Q: What does r2SCAN+rVV10 give for a free-standing (111) film of 3 cation layers cut from non-polar orthorhombic (Pbcn) HfO2 (indexed on a 4.9 × 5.7 × 5.2 Å cell, bare) (remark: this method missed its lab check; it may have no barrier to the lower form; only metastable)?
A: The bulk-referenced out-of-plane strain between cation planes 1 and 2 (labeled from the surface, two-face average) is -0.3 %.

Task: estimate the r2SCAN+rVV10 result for a substrate-free ZrO2 film 6 cation layers thick, cut parallel to the (010) plane of the monoclinic P21/c crystal (HCl adsorbed on both faces, 1 per 27 Å² on each) (remark: not checked against measurements).
Answer: bulk-referenced out-of-plane strain between cation planes 1 and 2 (labeled from the surface, two-face average) 0.0 %, bulk-referenced out-of-plane strain between cation planes 2 and 3 (labeled from the surface, two-face average) 0.4 % and bulk-referenced out-of-plane strain between cation planes 3 and 4 (labeled from the surface, two-face average) -0.2 %

Task: estimate the r2SCAN+rVV10 result for a free-standing (010) slab of polar orthorhombic (Pca21) Hf0.5Zr0.5O2 with 2 cation layers ([001] polar axis, Hf and Zr on alternating atomic planes, pristine surfaces) (remark: this method missed its lab check; the film left that phase as it relaxed, and what it became depends on the search).
Answer: bulk-referenced out-of-plane strain between cation planes 1 and 2 (labeled from the surface, two-face average) -7.4 %